{"compound": "baddeleyite-type HfO2", "system": "Be-on-Hf substitution, net spin 1 μB at charge -1 and 0 μB at charge -2", "method": "HSE06", "remark": "it has rearranged away from the named sites; one charge is never the lowest (negative U); from an extrapolated curve; such barriers missed their lab check, and real ones can be far lower", "activation barrier for capture of an electron at charge -1, Marcus model [eV]": 2.27}
{"compound": "diamond cubic Si", "space_group": "Fd-3m", "system": "Cl at a substitutional site, net spin 0 μB at charge +1 and 1 μB at charge 0", "method": "HSE06", "remark": "the spin is unsure; may be a broken-symmetry spin state; other motions may carry the capture; such barriers missed their lab check, and real ones can be far lower", "activation barrier for capture of an electron at charge +1, Marcus model [eV]": 0.12}
{"compound": "beta-Ga2O3", "space_group": "C2/m", "system": "N-on-O substitution, on the O site with 3 Ga neighbours at a mean 1.87 Å, net spin 1 μB at charge 0 and 0 μB at charge -1, in a metastable form at charge -1", "method": "r²SCAN", "remark": "the host also self-traps holes; such barriers missed their lab check, and real ones can be far lower", "Marcus barrier for hole capture in charge state -1 [eV]": 0.32}
{"compound": "beta-N4Si3", "system": "complex of the N vacancy and Si on the N site, on the N site with 3 Si neighbours at a mean 1.73 Å and the N site with 3 Si neighbours at a mean 1.74 Å, net spin 1 μB at charge +1 and 0 μB at charge 0, in a metastable form at charge 0", "method": "HISS", "remark": "such barriers missed their lab check, and real ones can be far lower", "activation barrier for capture of an electron at charge +1, Marcus model [eV]": 2.28, "Marcus barrier for hole capture in charge state 0 [eV]": 0.58}
{"compound": "hexagonal GaN", "system": "Ir in an interstitial position, net spin 0 μB at charge +1 and 1 μB at charge 0", "method": "DD-r²SCAN", "remark": "a lower electronic state was found; such barriers missed their lab check, and real ones can be far lower", "Marcus barrier for hole capture in charge state 0 [eV]": 0.39}